First-principles data

According to r2SCAN meta-GGA, Ca<sub>2</sub>Pt<sub>4</sub>Zn<sub>3</sub>Ga [No. 115] has a number of 4p electrons per gallium atom in filled states of 2.5 and an occupied Ga 4p band center relative to the Fermi level of -3.71 eV.
According to r2SCAN+rVV10, TaOSCl<sub>7</sub> [No. 62] has a number of 3p electrons per chlorine atom in filled states of 5.2 and a mean energy of the filled chlorine 3p states measured from the valence band edge of -1.74 eV.
At the r2SCAN+rVV10 level, C<sub>3</sub>H<sub>7</sub>NO<sub>2</sub>S (cysteine) [No. 14] shows a number of 2p electrons per carbon atom in filled states of 2.4, a mean energy of the filled carbon 2p states measured from the valence band edge of -5.24 eV, a number of 1s electrons per hydrogen atom in filled states of 0.6, a mean energy of the filled hydrogen 1s states measured from the valence band edge of -5.99 eV, a number of 2p electrons per oxygen atom in filled states of 4.7 and a mean energy of the filled oxygen 2p states measured from the valence band edge of -2.69 eV.
At the r2SCAN meta-GGA level, Sr<sub>2</sub>AgIn<sub>4</sub>Al<sub>3</sub> [No. 115] shows a number of 3p electrons per aluminum atom in filled states of 2.4 and an occupied Al 3p band center relative to the Fermi level of -2.92 eV.
At the r2SCAN+rVV10 level, C<sub>8</sub>H<sub>20</sub>AuF<sub>6</sub>N<sub>4</sub>P [No. 12] shows a number of 2p electrons per carbon atom in filled states of 3.0, a mean energy of the filled carbon 2p states measured from the valence band edge of -5.05 eV, a number of 3p electrons per phosphorus atom in filled states of 0.8, a mean energy of the filled phosphorus 3p states measured from the valence band edge of -8.28 eV, a number of 2p electrons per fluorine atom in filled states of 5.6 and a mean energy of the filled fluorine 2p states measured from the valence band edge of -5.16 eV.
According to r2SCAN+rVV10, Th<sub>2</sub>GeSe [No. 166] has a number of 4p electrons per germanium atom in filled states of 2.9, an occupied Ge 4p band center relative to the Fermi level of -2.11 eV, a number of 4p electrons per selenium atom in filled states of 4.3 and an occupied Se 4p band center relative to the Fermi level of -4.84 eV.
At the r2SCAN+rVV10 level, C<sub>19</sub>H<sub>12</sub>ClN<sub>5</sub>O<sub>2</sub>S [No. 2] shows a number of 2p electrons per carbon atom in filled states of 2.6, a mean energy of the filled carbon 2p states measured from the valence band edge of -5.63 eV, a number of 1s electrons per hydrogen atom in filled states of 0.7, a mean energy of the filled hydrogen 1s states measured from the valence band edge of -6.58 eV, a number of 2p electrons per oxygen atom in filled states of 4.2 and a mean energy of the filled oxygen 2p states measured from the valence band edge of -5.60 eV.
According to r2SCAN+rVV10, C<sub>8</sub>H<sub>12</sub>N<sub>2</sub>O<sub>2</sub> [No. 14] has a number of 2p electrons per nitrogen atom in filled states of 2.5 and a mean energy of the filled nitrogen 2p states measured from the valence band edge of -7.30 eV.
At the r2SCAN meta-GGA level, Ba<sub>2</sub>Au<sub>3</sub>GaSn<sub>4</sub> [No. 115] shows a number of 4p electrons per gallium atom in filled states of 2.2, an occupied Ga 4p band center relative to the Fermi level of -3.61 eV, a number of 5s electrons per tin atom in filled states of 1.6, an occupied Sn 5s band center relative to the Fermi level of -7.31 eV, a number of 5p electrons per tin atom in filled states of 3.1 and an occupied Sn 5p band center relative to the Fermi level of -2.89 eV.
At the r2SCAN meta-GGA level, MoFe2P12 [Pbcn] shows a number of 4d electrons per molybdenum atom in filled states of 5.5, a mean energy of the filled molybdenum 4d states measured from the valence band edge of -2.72 eV, a number of 3d electrons per iron atom in filled states of 7.1, a mean energy of the filled iron 3d states measured from the valence band edge of -1.77 eV, a number of 3p electrons per phosphorus atom in filled states of 3.4 and a mean energy of the filled phosphorus 3p states measured from the valence band edge of -4.70 eV.
At the r2SCAN+rVV10 level, Ba<sub>2</sub>CeUS<sub>6</sub> [No. 14] shows a number of 5p electrons per barium atom in filled states of 6.0, a mean energy of the filled barium 5p states measured from the valence band edge of -13.49 eV, a number of 5d electrons per cerium atom in filled states of 1.9, a number of 4f electrons per cerium atom in filled states of 1.2, a mean energy of the filled cerium 4f states measured from the valence band edge of -0.42 eV and a number of 6d electrons per uranium atom in filled states of 2.7.
At the r2SCAN meta-GGA level, LaYMo2C3 [Cm] shows a number of 5d electrons per lanthanum atom in filled states of 2.1, a number of 4f electrons per lanthanum atom in filled states of 0.2, an occupied La 4f band center relative to the Fermi level of -2.14 eV, a number of 4d electrons per yttrium atom in filled states of 1.9, a number of 4d electrons per molybdenum atom in filled states of 5.0 and an occupied Mo 4d band center relative to the Fermi level of -3.27 eV.
According to r2SCAN+rVV10, Ba<sub>4</sub>Pd [No. 10] has a number of 5p electrons per barium atom in filled states of 6.0, an occupied Ba 5p band center relative to the Fermi level of -14.51 eV, a number of 4d electrons per palladium atom in filled states of 9.7 and an occupied Pd 4d band center relative to the Fermi level of -3.10 eV.
At the r2SCAN meta-GGA level, RhPt2Ge3 [R-3c] shows a number of 4d electrons per rhodium atom in filled states of 8.4, an occupied Rh 4d band center relative to the Fermi level of -2.92 eV, a number of 5d electrons per platinum atom in filled states of 8.9, an occupied Pt 5d band center relative to the Fermi level of -4.25 eV, a number of 4s electrons per germanium atom in filled states of 1.5 and an occupied Ge 4s band center relative to the Fermi level of -9.23 eV.
At the r2SCAN meta-GGA level, Sr<sub>2</sub>Cu<sub>3</sub>ZnSn<sub>4</sub> [No. 115] shows a number of 5p electrons per tin atom in filled states of 3.5 and an occupied Sn 5p band center relative to the Fermi level of -2.63 eV.
At the r2SCAN meta-GGA level, Ni<sub>6</sub>Pt<sub>5</sub>Cu [No. 71] shows a number of 3d electrons per nickel atom in filled states of 8.7, an occupied Ni 3d band center relative to the Fermi level of -2.04 eV, a number of 5d electrons per platinum atom in filled states of 9.0, an occupied Pt 5d band center relative to the Fermi level of -3.77 eV, a number of 3d electrons per copper atom in filled states of 9.7 and an occupied Cu 3d band center relative to the Fermi level of -2.74 eV.
At the r2SCAN meta-GGA level, Mg<sub>4</sub>RhPt<sub>2</sub> [No. 166] shows a number of 4d electrons per rhodium atom in filled states of 8.9, an occupied Rh 4d band center relative to the Fermi level of -1.76 eV, a number of 5d electrons per platinum atom in filled states of 9.5 and an occupied Pt 5d band center relative to the Fermi level of -3.16 eV.
According to r2SCAN meta-GGA, Nb<sub>3</sub>GaSi [No. 65] has a number of 4d electrons per niobium atom in filled states of 4.3, an occupied Nb 4d band center relative to the Fermi level of -2.41 eV, a number of 4s electrons per gallium atom in filled states of 1.0, an occupied Ga 4s band center relative to the Fermi level of -7.43 eV, a number of 4p electrons per gallium atom in filled states of 2.3 and an occupied Ga 4p band center relative to the Fermi level of -3.16 eV.
According to r2SCAN+rVV10, C<sub>8</sub>H<sub>20</sub>Cl<sub>2</sub>N<sub>2</sub>O<sub>3</sub>Pt [No. 2] has a number of 2p electrons per nitrogen atom in filled states of 3.7, a mean energy of the filled nitrogen 2p states measured from the valence band edge of -5.69 eV, a number of 1s electrons per hydrogen atom in filled states of 0.6, a mean energy of the filled hydrogen 1s states measured from the valence band edge of -4.90 eV, a number of 5d electrons per platinum atom in filled states of 7.9 and a mean energy of the filled platinum 5d states measured from the valence band edge of -3.13 eV.
According to r2SCAN+rVV10, C<sub>18</sub>H<sub>9</sub>Cl<sub>2</sub>F<sub>3</sub>N<sub>4</sub>O [No. 4] has a number of 2p electrons per nitrogen atom in filled states of 3.3, a mean energy of the filled nitrogen 2p states measured from the valence band edge of -4.28 eV, a number of 3p electrons per chlorine atom in filled states of 5.0, a mean energy of the filled chlorine 3p states measured from the valence band edge of -3.40 eV, a number of 2p electrons per fluorine atom in filled states of 5.2 and a mean energy of the filled fluorine 2p states measured from the valence band edge of -6.30 eV.
According to r2SCAN meta-GGA, Zr2CSb [P63/mmc] has a number of 4d electrons per zirconium atom in filled states of 3.0, a number of 2p electrons per carbon atom in filled states of 3.3, an occupied C 2p band center relative to the Fermi level of -3.31 eV, a number of 5s electrons per antimony atom in filled states of 1.6, an occupied Sb 5s band center relative to the Fermi level of -9.87 eV and a number of 5p electrons per antimony atom in filled states of 3.5.
At the r2SCAN+U level, K2NpI4Cl2 [C2/m] shows a number of 3p electrons per potassium atom in filled states of 6.0, a mean energy of the filled potassium 3p states measured from the valence band edge of -13.12 eV, a number of 6d electrons per neptunium atom in filled states of 2.3, a number of 5f electrons per neptunium atom in filled states of 3.9, a mean energy of the filled neptunium 5f states measured from the valence band edge of -1.35 eV and a number of 5p electrons per iodine atom in filled states of 5.4.
According to r2SCAN meta-GGA, Nb<sub>3</sub>MoRu [No. 63] has a number of 4d electrons per niobium atom in filled states of 4.1, an occupied Nb 4d band center relative to the Fermi level of -2.61 eV, a number of 4d electrons per molybdenum atom in filled states of 5.3, an occupied Mo 4d band center relative to the Fermi level of -2.39 eV, a number of 4d electrons per ruthenium atom in filled states of 7.2 and an occupied Ru 4d band center relative to the Fermi level of -3.22 eV.
According to r2SCAN meta-GGA, CrNiRh<sub>2</sub> [No. 139] has a number of 3d electrons per chromium atom in filled states of 4.9, an occupied Cr 3d band center relative to the Fermi level of -2.17 eV, a number of 3d electrons per nickel atom in filled states of 8.7, an occupied Ni 3d band center relative to the Fermi level of -2.08 eV, a number of 4d electrons per rhodium atom in filled states of 8.3 and an occupied Rh 4d band center relative to the Fermi level of -2.91 eV.